| crystal | symmetry | case | theory | remark | result |
|---|---|---|---|---|---|
| La2S2HF | P-6m2 | - | GGA-PBEsol | - | harmonic mean of the directional hole effective masses 1.037 m0; G_VRH 51.74 GPa; Young's modulus (Voigt–Reuss–Hill average) 130.5 GPa; C11 183.3 GPa; C12 78.10 GPa; C13 51.12 GPa |
| SrY3Zn2 | P4/mmm | - | LDA (VWN) | - | density of states within about 0.2 eV of the Fermi energy 1.463 states/eV per atom |
| Ca2HfZrSb4 | P2/m | - | GGA-PBEsol | - | lowest optical phonon frequency at Γ (imaginary shown as negative) 52.93 cm-1 |
| NiPt2Zn | P4/mmm | - | GGA-PBEsol | - | average volume per atom 13.4 A^3/atom |
| KAg3HfSe4 | P-43m | - | PBEsol+SOC | - | bulk elastic modulus 35 GPa |
| Sc3AlO6 | P-3m1 | - | mTASK | - | conduction-band effective mass 0.76 m0 |
| Cd3SeTe2 | Imm2 | - | r²SCAN | - | lowest optical phonon frequency at Γ (imaginary shown as negative) 36.20 cm-1; direction-averaged lattice contribution to the thermal conductivity at room temperature 4.879 W/m-K; average lattice thermal conductivity of the isotopically pure crystal at room temperature 4.937 W/m-K |
| Sn2Sb2Te2Se3 | Cm | - | GGA-PBEsol | doubtful: the cell and its end members may not have kept one structure | Sn2Sb2Se5–Sn2Sb2Te5 mixing energy (Cm endmembers as reference) 19.72 meV atom⁻¹ |
| ScTi5 | P-62m | - | TM | - | E_form 0.03 eV per atom |
| CsBaN3O6 | R3 | - | r2SCAN+D4 | - | E_form -1.11 eV per atom |
| GeSi5C6 | P31m | on the lattice of SnSi5C6 | GW (G0W0 from r2SCAN) | - | calculated band gap Eg 3.29 eV |
| Nb2Ru5Ir | Amm2 | - | GGA-PBEsol | - | bulk elastic modulus 302 GPa |
| body-centered cubic sulfur(VI) fluoride | - | at 4 GPa | HSE06+D3 | - | calculated band gap Eg 9.45 eV |
| NaBiZr2O6 | R3 | - | HSE03+SOC | - | C13 47.93 GPa; C33 156.3 GPa; C44 60.65 GPa; polycrystalline Poisson's ratio ν (Hill average) 0.234; vL (polycrystal) 5.443 km/s; vt (polycrystal) 3.206 km/s |
| Cs2MgCdAsP | I212121 | - | WC | doubtful: it includes the strain energy of another functional's geometry | E_form -0.66 eV per atom |
| MoRu2Ni | P-6m2 | - | GGA-PBEsol | - | E_form 0.13 eV per atom |